Al3In2Sb5 (space group Imm2) was studied in sX-LDA, where its computed minimum vertical band gap equals 0.843 eV and its hole effective mass mh* harmonically averaged over directions equals 0.302 m_0.
A sheet of HfZrSe3Te (space group C2/m) (2 layers) was studied in HISS, where its computed minimum vertical band gap equals 0.807 eV.
A (010) slab of Ba2O6SrW (space group C2/m) (thickness t = 9.0 Å) was studied in HSE06 hybrid DFT, where its computed minimum vertical band gap equals 3.639 eV.
As4Mg2SiSn (space group I-4) was studied in GGA-PBEsol, where its computed minimum vertical band gap equals 1.035 eV.
A (101) slab of CSb2Ti6 (space group Fm-3m) (thickness t = 4.8 Å) was studied in HISS (remark: doubtful), where its computed minimum vertical band gap equals 0.457 eV.
Within DFT-LDA, the (001) surface of Rb2HgGeSe4 (space group I-42m) (6.9 Å film) is found to have a computed minimum vertical band gap of 0.208 eV.
A nanosheet of Bi2Po3 (space group R-3m) (2L) was studied in PBEsol+D3 (remark: doubtful: the gap is so narrow that the bands may be crossed or inverted), where its computed minimum vertical band gap equals 0.375 eV.
Within GAM, the (100) surface of Rb2NiH4 (space group I4/mmm) (11.7 Å film) is found to have a computed minimum vertical band gap of 1.330 eV.
A (110) slab of F6Fr2LuRb (space group Fm-3m) (thickness t = 13.6 Å) was studied in HSE06 hybrid DFT, where its computed minimum vertical band gap equals 6.965 eV.
A (100) slab of Ba2HgPSb (space group P21/m) (thickness t = 7.6 Å) was studied in DFT-LDA, where its computed minimum vertical band gap equals 0.422 eV.
A (110) slab of AuBa2P (space group Fm-3m) (thickness t = 16.5 Å) was studied in HSE03, where its computed minimum vertical band gap equals 0.979 eV.
CF2N2Sr2 (space group P-3m1) was studied in HISS, where its computed minimum vertical band gap equals 5.553 eV.
Within GGA-PBEsol, the (100) surface of Cu2GeS2Te (space group Imm2) (7.8 Å film) is found to have a computed minimum vertical band gap of 0.186 eV.
A (010) slab of GaIn3PSb3 (space group Cm) (thickness t = 11.1 Å) was studied in HSE06 hybrid DFT, where its computed minimum vertical band gap equals 1.243 eV.
A (110) slab of K2PRb (space group Fm-3m) (thickness t = 14.0 Å) was studied in HSE06 hybrid DFT, where its computed minimum vertical band gap equals 0.811 eV.
Al3InP2Sb2 (space group R3m) was studied in r2SCAN+SOC, where its computed minimum vertical band gap equals 0.711 eV.